Compound, Symmetry, Theory, Remark, Energy of mixing from TaNbN2 and TaVN2 in the P321 structure [meV/atom]
Ta3NbV2N6, #150, PBE, doubtful: it includes the strain energy of another functional's geometry, 15.22